Computed values

Q: What does r2SCAN on HSE06 geometries give for Nb on Si's site in 4H-SiC (space group P63mc) (4H polytype, charge -1, spin 1, on the quasi-cubic site of Si, about C3v symmetry, nucleus: Si with 4 C at 1.83 to 1.90 Å, 3.13 Å from the atom with the most spin, mean of 6 alike)?
A: The atomic spin population (Voronoi partitioning) is 0.020 electrons.

Q: What does HSE give for the W-S pair (W_Hf–S_O) in baddeleyite-type HfO2 (charge +1, spin 1/2, on the O site with 4 Hf at a mean 2.20 Å, about C1 symmetry, nucleus: Hf with 6 O at 2.00 to 2.36 Å and 1 S at 2.48 Å, 3.77 Å from the atom with the most spin)?
A: The atomic spin population (Voronoi partitioning) is 0.009 electrons, the PAW-sphere p spin population of the atom is 0.001 electrons and the integrated d spin density inside the atomic PAW sphere is 0.007 electrons.

Task: estimate the DD-PBE0 on HSE06 geometries result for the H-Y pair (H_i–Y_Zr) in HfZrO4 (space group Pc) (polar orthorhombic phase, Hf and Zr in alternate (001) planes, charge -1, spin 1/2, about C1 symmetry, nucleus: Zr with 7 O at 2.04 to 2.31 Å, 3.55 Å from the atom with the most spin) (remark: this charge is never the stable one).
Answer: atomic spin population (Voronoi partitioning) 0.009 electrons

Q: What does DD-PBE0 on HSE06 geometries give for S at a substitutional site (S_Si) in Si (charge +1, spin 1/2, about Td symmetry, nucleus: Si with 3 Si at 2.34 Å and 1 S at 2.44 Å, with the most spin, mean of 4 alike)?
A: The atomic spin population (Voronoi partitioning) is 0.106 electrons.

Task: estimate the PBEsol on HSE06 geometries result for the Ta-Hf pair (Ta_Zr–Hf_Zr) in baddeleyite (ZrO2) (charge 0, spin 1/2, about C1 symmetry, nucleus: Zr with 7 O at 2.05 to 2.29 Å, 3.44 Å from the atom with the most spin).
Answer: atomic spin population (Voronoi partitioning) 0.020 electrons

Task: estimate the DD-PBE0 on HSE06 geometries result for the N-Ge pair (N_O–Ge_Al) in α-Al2O3 (charge +1, spin 1/2, about C1 symmetry, nucleus: Al with 5 O at 1.82 to 1.98 Å and 1 N at 2.05 Å, 2.05 Å from the atom with the most spin).
Answer: atomic spin population (Voronoi partitioning) 0.006 electrons